Simulation summary

| formula | theory | new Y–C bond length in the first product [angstrom] | Mayer's bond order for the new yttrium-carbon bond in the first-listed product | Hirshfeld atomic charge of yttrium in product 1 [e] | r_Al–C (new bond in product 2) [angstrom] | second-product Mayer bond order for the newly created Al–C bond | Hirshfeld charge of the aluminum atom in the second product [e] |
|---|---|---|---|---|---|---|---|
| the gas-phase ligand exchange YCp3 + Al(CH3)3 → Y(CH3)Cp2 + Al(CH3)2Cp | ωB97X-D3(BJ) | 2.37 | 0.95 | 0.62 | 2.26 | 1.88 | 0.50 |